[DFT (r2SCAN)] Au-doped Σ5 (210)[001] symmetric tilt grain boundary of bcc Mo, on an Mo site in the boundary plane, one solute per 0.89 nm² (remark: this method missed its lab check): energy change on moving the solute from a substitutional site in bulk Mo to the segregation site = -0.90 eV
[DFT (r2SCAN)] V atom at the Mo/Ta coincidence interface with Mo(110) ∥ bcc Ta(110), solute on the most compressed Mo site, 1 solute per 0.63 nm², 9:8 surface-cell match, 19.5° rotation, Ta strained 1.1% and 1.1% (remark: not checked against measurements; an idealized interface, with no sites tried inside the Ta; an atom of the conductor has entered the other material): energy change on moving the solute from a substitutional site in bulk Mo to the segregation site = 0.06 eV